* cristobalite-like BPO4: DD-r2SCANH difference between the lowest direct and fundamental band gaps (E_dir − E_g) in DD-r2SCANH 0.16 eV
* CuAu-type NbIr: PBE density 14.74 g cm⁻³, decomposition energy (negative if stable) -11 meV/atom, energy of cohesion 7.70 eV per atom, DOS(E_F) 0.82 per eV per atom [expt.: density = 15.2 g/cm³ (L1_0)]